At the r2SCAN+rVV10 level, a W atom (in F5W; bonded to 5 F, and to O of the surface) of the adsorbed product of the step O-H* + WF6 → O-WF5* + HF on hydroxylated rutile SnO2(110), with 4.7 terminal OH and 4.7 bridging OH per nm² (coverage 0.78 per nm²) (remark: the product may have lower forms) shows a shortest W–F bond of 1.84 Å, a d_max(W–F) of 1.91 Å, an adsorbate–surface W–O bond length of 1.78 Å and a perpendicular height above the outermost heavy atom of the adsorbate-free substrate of 1.8 Å.